Simulation summary

crystal	space group	system	method	remark	result	lab value
Nb2Mo2O11	R-3m	two-dimensional crystal, 1L nanosheet	HSE06+D3	-	cleavage energy 0.40 J/m2	-
Sr6AlInO2	Fm-3m	-	AM05	-	computed band gap 0.00 eV	-
Ti10Mn8FeRu	I4/mmm	-	PBEsol	-	volume 12.9 Å³/atom	-
MgTi2Ni3	P4/mmm	-	PBEsol	-	volume 13.6 Å³/atom	-
Ta4CoRu7Al4	P-43m	-	PBEsol+DMFT	-	largest lasting moment of a d shell in the paramagnet 0.506 μB; largest instantaneous moment of a d shell 1.460 μB; mass enhancement of the quasiparticles 1.601	-
CdSn7O8	Amm2	Bi_Sn (site 5 of 5), doped with 7.14% bismuth	r2SCAN+D3(BJ)	-	lattice constant a 3.821 Å; lattice constant b 7.523 Å; lattice constant c 18.97 Å; mean distance from the doped site to its 4 nearest neighbours 2.171 Å; change in volume per atom -0.309 %	-
AuAg4Zn4	I4/mmm	-	SevenNet-0 (machine-learned potential)	-	elastic constant C44 6.68 GPa; Poisson's ratio (Hill average) 0.458; longitudinal speed of sound in a polycrystal 3.166 km/s; transverse speed of sound in a polycrystal 0.882 km/s; elastic Debye temperature 117.6 K	-
Cu2HgSiS4	Pmn21	In substituting for Hg, 1 in 4	r²SCAN	-	substitution energy -0.03 eV	-
InGa3AsSb3	Pmm2	neutral As-on-Sb antisite (site 3 of 3), 32-atom cell, from the pure elements	LDA	doubtful: it includes the strain energy of another functional's geometry	formation energy -0.16 eV	-
ordered W0.125Mo0.875	P4/mmm	neutral V_W, 32-atom host supercell	r²SCAN	-	mean outward shift of the defect site's first shell of neighbours -0.014 Å; largest shift of a host atom 0.029 Å	-
CaLaZn	I4mm	neutral Ca_Zn, 27-atom host supercell	optPBE-vdW	-	density of states within about 0.4 eV of the Fermi level 1.113 states/eV per atom	-
zinc-blende AlP	F-43m	Te substituting for Al, 6.25% Te	optB86b-vdW	doubtful	computed widest gap near the Fermi level 0.520 eV	undoped AlP (zincblende, F-43m): band gap 2.45 eV (298 K, indirect)